Simulation summary

crystal & space group & case & method & result \\
\hline
tetragonal lead cadmium selenide Pb$_{6}$CdSe$_{7}$ & I4/mmm & - & r2SCAN & calculated electronic band gap 0.8 eV \\
rhombohedral intermetallic Fe$_{5}$Co$_{2}$Ni & R3m & - & r2SCAN & electronic DOS in a window of about ±0.2 eV centered on the Fermi energy 0.681 states/eV per atom; spin polarization ratio near the Fermi energy -59.74 %; largest atomic spin magnetic moment 3.005 μ_B \\
orthorhombic CS$_{2}$ & Cmce & at 1 GPa & HSE06+D3 & calculated minimum direct band gap 3.856 eV; harmonic average of the effective mass of holes over crystal directions 1.133 m0 \\
monoclinic PbSnCaSrTe$_{4}$ & P2/m & under uniaxial strain of +2% in the [010] direction & HSE06 & electron effective mass 0.21 m0 \\